melt-quenched amorphous 25.2Na2O·23Al2O3·29.6SiO2·22.2MgO
functional: r2SCAN+rVV10
remark: a learned potential made the glass; this method failed its lab check; its conductivities tend to be low
k_AF (T = 100 K): 0.485 W/m·K
k_AF (T = 150 K): 0.672 W/m·K
k_AF (T = 200 K): 0.794 W/m·K
k_AF (T = 250 K): 0.877 W/m·K
k_AF (T = 400 K): 1.01 W/m·K
k_AF (T = 500 K): 1.05 W/m·K